## CaCu2F9Rb3 (No. 5)
r²SCAN+U results
formation enthalpy: -2.84 eV/atom

## Cu2RuSc4 (No. 166)
r²SCAN results
formation enthalpy: -0.29 eV/atom